First-principles data

Task: estimate the RPBE result for tetragonal TiWRuCu (space group P4mm).
Answer: ΔH_f 0.06 eV atom⁻¹

Task: estimate the DFT (PBEsol) result for Sn2GeSiO8 (space group C2) (remark: doubtful).
Answer: hole conductivity effective mass (directional harmonic mean) 4.375 mₑ

Task: estimate the DFT-LDA result for trigonal Fe₂PdPt (space group P3m1).
Answer: total magnetic moment per atom 1.54 μB/atom

Task: estimate the DFT (PBEsol) result for hexagonal WSbI (space group P-6m2).
Answer: computed band gap E_g 0.00 eV